Simulation summary

We ran the Bethe-Salpeter equation for an X-ray absorption spectrum (on r²SCAN's bands) on LiCs$_3$F$_4$ (R$\bar{3}$c) and found that its X-ray absorption cross section at the first maximum of the lithium K edge from the Bethe–Salpeter equation is 5.50 Mb.